Simulation summary

r2SCAN predicts that tetragonal Ag2Ni5 [I4/mmm] has a magnetization M of 0.50 Bohr magnetons per atom. PBEsol gives FePtNi4 [Cmmm] (+4.5% biaxial strain in the (100) plane, other dimensions held) a magnetization M of 1.00 Bohr magnetons per atom. LDA gives tetragonal holmium polonide [I4/mmm] a magnetization M of 0.00 Bohr magnetons per atom. PBEsol gives trigonal Co2Cu3In5 [P3m1] (at 4 GPa) a magnetization M of 0.16 Bohr magnetons per atom. LDA predicts that tetragonal MoMn2Al5 [I4/mmm] (-4.5% uniaxial strain along [100]) has a magnetization M of 0.52 Bohr magnetons per atom. PBEsol predicts that Mn7Ni3 [C2/m] (remark: not the ground state; doubtful) has a magnetization M of 0.37 Bohr magnetons per atom. r2SCAN gives tetragonal LaNiO2 [P4/mmm] (+2.4% uniaxial strain along [001]) a magnetization M of 0.23 Bohr magnetons per atom. HSE06 gives trigonal Ti3V3C4 [P3m1] a magnetization M of 0.14 Bohr magnetons per atom.